Calculated properties

[PBEsol on HSE06 geometries] rutile TiO₂, Os-for-Ti substitution, charge +1, spin 3/2, about D2h symmetry, nucleus: Os with 6 O at 1.94 to 1.96 Å, part of the defect and with the most spin (remark: transition-metal guests' couplings missed their lab check; much of the isotropic part may be the PAW potential's error; the PAW potential made test molecules' isotropic parts too large; the orbital term is left out, and may be large; the isotropic part lacks core polarization): ¹⁸⁹Os isotropic hyperfine coupling constant = -186 MHz